{"formula": "Co2Nb2SiGe", "sg": "P-4m2, #115", "case": "ε_[001] = +2.4%, uniaxial", "xc": "DD-r²SCANH", "computed smallest direct gap [eV]": 1.681}
{"formula": "C16H8N2", "sg": "P-1, #2", "case": "external pressure of 2 GPa", "xc": "TASK", "computed smallest direct gap [eV]": 1.727}
{"formula": "GeC", "sg": "P6_3/mmc, #194", "case": "ε_[0001] = -3.6%, uniaxial", "xc": "r²SCAN+rVV10", "computed smallest direct gap [eV]": 0.531}
{"formula": "Hg3GeO4", "sg": "P1, #1", "xc": "r²SCANh", "computed smallest direct gap [eV]": 3.202}
{"formula": "WMoZrO8", "sg": "Cm, #8", "case": "ε_[010] = -1.5%, uniaxial", "xc": "HSE", "computed smallest direct gap [eV]": 4.207, "harmonic mean of the directional hole effective masses [m0]": 1.907}
{"formula": "Zn5CdSSe5", "sg": "P3m1, #156", "case": "-2.4% [11-20] uniaxial strain, lateral dimensions fixed", "xc": "r²SCAN0", "computed smallest direct gap [eV]": 3.300}
{"formula": "α-Mg2C3", "case": "(001) plane strained biaxially by +1%", "xc": "LMBJ", "computed smallest direct gap [eV]": 3.142}
{"formula": "CS2", "sg": "Cmce", "xc": "r²SCAN+D3(BJ)", "computed smallest direct gap [eV]": 3.229}